First-principles data

* RbLaS2 (No. 166), uniaxial [0001] strain of -0.8%: PBE+D3(BJ) reciprocal of the direction-averaged inverse hole effective mass 0.700 m₀, strain energy 0.311 meV atom⁻¹, tension-positive uniaxial stress -0.413 GPa
* Cd2ZnSe3 (I-4m2): DFT (r2SCAN) reciprocal of the direction-averaged inverse hole effective mass 0.247 m₀
* ScYAl2O6 (No. 123): DFT (r2SCAN) reciprocal of the direction-averaged inverse hole effective mass 0.713 m₀
* MgCdSn2O6 (R3): DFT (PBE) reciprocal of the direction-averaged inverse hole effective mass 2.349 m₀
* ScGa3O6 (Cm), +2% biaxial strain in the (001) plane: mBJ (remark: doubtful) reciprocal of the direction-averaged inverse hole effective mass 1.574 m₀
* ordered MoSe1.5Te0.5 (No. 31): DFT-LDA reciprocal of the direction-averaged inverse hole effective mass 1.001 m₀
* ordered Mg0.75Zn0.25O (No. 156), (11-20) biaxial strain, ε∥ = +3%, ε⊥ = 0: DFT (PBE) reciprocal of the direction-averaged inverse hole effective mass 0.976 m₀
* cubic perovskite PbSnO3 (Pm-3m): AM05 (remark: doubtful) reciprocal of the direction-averaged inverse hole effective mass 1.414 m₀
* wurtzite GaN (P63mc), -2% biaxial strain in the (0001) plane: DFT (r2SCAN) reciprocal of the direction-averaged inverse hole effective mass 0.480 m₀, strain energy 13.34 meV atom⁻¹, direction-averaged in-plane stress σip (positive for tension) -9.699 GPa [measured: unstrained GaN (wurtzite, P63mc): hole mass = 0.8 m_e]
* ordered Hf1.5Zr1.5N2O3 (No. 8), [001], [100] shear strain component = +2.25%: DFT (PBE) (remark: doubtful) reciprocal of the direction-averaged inverse hole effective mass 1.508 m₀
* HfSnTe2Se2 (C2): DFT (r2SCAN) (remark: doubtful) reciprocal of the direction-averaged inverse hole effective mass 0.687 m₀
* GaAl2N3 (No. 21): DFT (PBEsol) reciprocal of the direction-averaged inverse hole effective mass 0.613 m₀
* 2H-tungsten(IV) telluride, -1.5% (0001) biaxial strain: rev-vdW-DF2 reciprocal of the direction-averaged inverse hole effective mass 0.483 m₀, strain energy 5.881 meV atom⁻¹, direction-averaged in-plane stress σip (positive for tension) -2.465 GPa
* CaTaBiO6 (No. 216): DFT (PBEsol) (remark: doubtful) reciprocal of the direction-averaged inverse hole effective mass 1.463 m₀
* YFO (No. 161): DFT (PBE) (remark: doubtful) reciprocal of the direction-averaged inverse hole effective mass 2.239 m₀
* lanarkite-type lead oxymolybdate, uniaxial [010] strain of +1%: DFT-LDA reciprocal of the direction-averaged inverse hole effective mass 2.062 m₀, strain energy 0.133 meV atom⁻¹, tension-positive uniaxial stress 0.188 GPa